First-principles data

RbCdInI₆ (P312)
functional: GGA-PBEsol
hole conductivity effective mass (directional harmonic mean): 1.087 mₑ
Hill shear modulus: 3.78 GPa
aggregate Young's modulus Y (VRH): 10.14 GPa
elastic modulus C11: 22.35 GPa
elastic modulus C12: 11.48 GPa
elastic modulus C13: 8.23 GPa

Cd₅HgS₃Te₂Se (Cm)
functional: optPBE-vdW
remark: doubtful: the gap is so narrow that the bands may be inverted
hole conductivity effective mass (directional harmonic mean): 0.135 mₑ

Mg4SnSe2STe2 (Pm)
functional: SCAN
hole conductivity effective mass (directional harmonic mean): 0.617 mₑ

Sr₄SnSiO₈ (F222)
functional: GGA-PBEsol
remark: doubtful: two programs disagree under PBEsol
hole conductivity effective mass (directional harmonic mean): 2.432 mₑ

Ca₂MgSbBi (Cmc2₁)
functional: r²SCAN
hole conductivity effective mass (directional harmonic mean): 0.224 mₑ

W₃Mo₂S₇Se₃ (Cm), ultrathin sheet, 1 ML
functional: optB88-vdW
remark: doubtful
hole conductivity effective mass (directional harmonic mean): 2.693 mₑ

BaPbSr₂Hf₂S₈ (Amm2)
functional: HSE
remark: doubtful
hole conductivity effective mass (directional harmonic mean): 0.907 mₑ

BaSr3SeTe3 (Amm2)
functional: HSEsol
hole conductivity effective mass (directional harmonic mean): 0.386 mₑ

Sr₃PbZr₄Se₁₂ (Pm)
functional: r²SCAN
hole conductivity effective mass (directional harmonic mean): 0.446 mₑ

gamma-silver tungstate
functional: SCAN+rVV10
hole conductivity effective mass (directional harmonic mean): 2.403 mₑ

Sn5GeSi6N16 (P1)
functional: r²SCAN
remark: doubtful
hole conductivity effective mass (directional harmonic mean): 1.450 mₑ

Cu₂CdGeS₃Se (Cm)
functional: GGA-PBEsol
remark: doubtful: the gap is so narrow that the bands may be inverted
hole conductivity effective mass (directional harmonic mean): 1.045 mₑ

Sc₃InSi₄O₁₄ (R-3m)
functional: r²SCAN
remark: doubtful
hole conductivity effective mass (directional harmonic mean): 1.300 mₑ

Cu4La3SbO4S2Se2 (I4mm)
functional: GGA-PBEsol
hole conductivity effective mass (directional harmonic mean): 1.015 mₑ
energy of mixing ΔE_mix (reference states: Cu₂Sb₂O₂SSe and Cu₂La₂O₂SSe, both in space group P4mm): -18.95 meV/atom

Zn₃Se₂Te (I-4m2)
functional: PBEsol+U
hole conductivity effective mass (directional harmonic mean): 0.237 mₑ

FrLuS₂ (P6₃/mmc)
functional: GGA-PBEsol
hole conductivity effective mass (directional harmonic mean): 0.512 mₑ
Hill shear modulus: 28.80 GPa
aggregate Young's modulus Y (VRH): 71.90 GPa
elastic modulus C11: 84.28 GPa
elastic modulus C12: 27.34 GPa

Na₂TeF₆ (P312)
functional: GGA-PBEsol
hole conductivity effective mass (directional harmonic mean): 3.148 mₑ
Hill shear modulus: 12.79 GPa
aggregate Young's modulus Y (VRH): 33.06 GPa
elastic modulus C11: 53.51 GPa
elastic modulus C12: 26.38 GPa
elastic modulus C13: 17.31 GPa

Hf3Zr2S5Se5 (Cm), sheet, 2 layers
functional: LDA
hole conductivity effective mass (directional harmonic mean): 0.187 mₑ

Mg₂Cd₃STe₄ (Imm2)
functional: r²SCAN
hole conductivity effective mass (directional harmonic mean): 0.491 mₑ

SrSiVBiO₈ (P3)
functional: HSE
hole conductivity effective mass (directional harmonic mean): 2.485 mₑ

Ga₂Se₂S₃ (Cm)
functional: GGA-PBEsol
remark: doubtful
hole conductivity effective mass (directional harmonic mean): 0.948 mₑ

BaAl₂Po₄ (I422)
functional: GGA-PBEsol
hole conductivity effective mass (directional harmonic mean): 0.195 mₑ
Hill shear modulus: 14.76 GPa
aggregate Young's modulus Y (VRH): 37.00 GPa
elastic modulus C11: 35.07 GPa
elastic modulus C12: 17.02 GPa
elastic modulus C13: 17.23 GPa

PdTl₂F₆ (P-3m1)
functional: r2SCAN+SOC
hole conductivity effective mass (directional harmonic mean): 1.583 mₑ

Cu3AlIn2Se6 (C2)
functional: r2SCAN+D3(BJ)
hole conductivity effective mass (directional harmonic mean): 0.411 mₑ
Hill shear modulus: 17.01 GPa
aggregate Young's modulus Y (VRH): 42.95 GPa
highest Γ-point phonon frequency of the simulation cell: 365.6 cm^-1
energy of mixing ΔE_mix (reference states: CuAlSe₂ and CuInSe₂, both in space group P-4m2): -7.897 meV/atom
Voigt-Reuss-Hill Poisson ratio ν_VRH: 0.262

InGaSSe (Pmn21)
functional: LDA
hole conductivity effective mass (directional harmonic mean): 0.433 mₑ

HfTiPd₄O₁₂ (C2/m)
functional: r²SCAN
remark: doubtful
hole conductivity effective mass (directional harmonic mean): 1.329 mₑ

Mg₂Ga₂S₅ (C2/m)
functional: r2SCAN+D3(BJ)
hole conductivity effective mass (directional harmonic mean): 0.842 mₑ

ZrTeS₄ (P2/m), ultrathin sheet, 2 monolayers
functional: rVV10
remark: doubtful
hole conductivity effective mass (directional harmonic mean): 0.189 mₑ

Cd₂Zn₄STeSe₄ (Cm)
functional: r²SCAN
hole conductivity effective mass (directional harmonic mean): 0.285 mₑ
energy of mixing ΔE_mix (reference states: Cd₂Zn₄STe₅ and Cd₂Zn₄SSe₅, both in space group Cm): 11.32 meV/atom

Bi₂SSeI₂ (Pm), ultrathin sheet, 1 ML
functional: r2SCAN+D3(BJ)
hole conductivity effective mass (directional harmonic mean): 0.928 mₑ

CdNiF₄ (Cmmm)
functional: PBEsol+U
remark: doubtful
hole conductivity effective mass (directional harmonic mean): 1.491 mₑ

K₄In₄AsP₃ (P1)
functional: GGA-PBEsol
remark: doubtful: it relaxed to a cell whose proportions differ from the given one's by over 8%
hole conductivity effective mass (directional harmonic mean): 0.882 mₑ
highest Γ-point phonon frequency of the simulation cell: 273.0 cm^-1
energy of mixing ΔE_mix (reference states: KInP and KInAs, both in space group C2/m): 1.244 meV/atom